DFT results

Calculations on MoO2Cl2 adsorbed on a full inhibitor layer of aniline (bound by aniline → C6H6N* + H*; 1.7 per nm²), less one molecule per cell, on bare amorphous HfO2 (1.19 nm² cell, gas at 10 Pa) with transition-state theory on rev-vdW-DF2//r2SCAN+rVV10 (remark: not checked against measurements; one patch of a glass that a learned potential made; the reference layer relaxed to a lower form; with estimated vibrations) yield a lg θeq for molecular adsorption at 400 °C, with no reactions considered of -1.2.
With transition-state theory on r2SCAN+rVV10, we obtain for H2 adsorbed on β-Si3N4(0001) with 6.0 OH and 6.0 NH per nm², carrying the product of O-H* + Ru(EtCp)(dmpd) → O-Ru(EtCp)* + Hdmpd (1.50 nm² cell, gas at 10 Pa) (remark: not checked against measurements; includes a rearrangement of the surface; the reference surface relaxed to a lower form; the slab has a lower form) a lg θeq for molecular adsorption at 250 °C, with no reactions considered of -5.5.
Calculations on dicarbonyl(cyclopentadienyl)cobalt adsorbed on a full inhibitor layer of bis(dimethylamino)dimethylsilane (bound by SiMe2(NMe2)2 + H* → SiC4H12N* + C2H7N; 2.1 per nm²) on OH-terminated amorphous SiO2 (4.1 OH nm⁻²) (1.45 nm² cell, gas at 10 Pa) with transition-state theory on rev-vdW-DF2//r2SCAN+rVV10 (remark: not checked against measurements; one patch of a glass that a learned potential made; the slab has a lower form; with estimated vibrations) yield a lg θeq for molecular adsorption at 250 °C, with no reactions considered of -8.2.
Calculations on (cyclopentadienyl)tris(dimethylamido)hafnium adsorbed on a full inhibitor layer of butyltrihydroxysilane (bound by Si(nBu)(OH)3 → SiC4H11O3* + ½ H2; 5.4 per nm²), less one molecule per cell, on clean tungsten (110) surface (1.48 nm² cell, gas at 10 Pa) with transition-state theory on r2SCAN+rVV10 (remark: not checked against measurements; the reference layer relaxed to a lower form; with estimated vibrations) yield a lg θeq for molecular adsorption at 250 °C, with no reactions considered of -8.9.
Calculations on bis(diethylamino)silane adsorbed on a full inhibitor layer of butanethiol (bound by BuSH → C4H9S* + ½ H2; 5.7 per nm²) on clean ruthenium (0001) surface (1.57 nm² cell, gas at 10 Pa) with transition-state theory on r2SCAN+rVV10 (remark: not checked against measurements; with estimated vibrations) yield a lg θeq for molecular adsorption at 250 °C, with no reactions considered of -9.9.
Calculations on tricarbonyl(1,3-cyclohexadiene)ruthenium adsorbed on a full inhibitor layer of 3-hexyne (bound by hexyne → C6H9* + ½ H2; 2.8 per nm²) on TiN(100) (clean surface) (1.78 nm² cell, gas at 10 Pa) with transition-state theory on rev-vdW-DF2//r2SCAN+rVV10 (remark: not checked against measurements; with estimated vibrations) yield a lg θeq for molecular adsorption at 250 °C, with no reactions considered of -12.0.
Calculations on MoCl5 adsorbed on a full inhibitor layer of (dimethylamino)trimethylsilane (bound by SiMe3(NMe2) → SiC5H14N* + ½ H2; 1.9 per nm²), less one molecule per cell, on clean copper (110) surface (1.08 nm² cell, gas at 10 Pa) with transition-state theory on rev-vdW-DF2//r2SCAN+rVV10 (remark: not checked against measurements; the inhibitors move aside, over an unknown barrier; with estimated vibrations) yield a lg θeq for molecular adsorption at 400 °C, with no reactions considered of 0.0.
With transition-state theory on optB88-vdW//r2SCAN+rVV10, we obtain for H2O adsorbed on a full inhibitor layer of pyridine (bound by pyridine → C5H4N* + H*; 2.0 per nm²) on amorphous MoO3 with 4.1 × 10¹⁴ OH/cm² (model of Mo native oxide) (1.46 nm² cell, gas at 10 Pa) (remark: r2SCAN+rVV10 missed its lab check on layers' densities and losses; a structure isn't fully relaxed; its electronic state is in doubt; one patch of a glass that a learned potential made) a lg θeq for molecular adsorption at 250 °C, with no reactions considered of -7.0.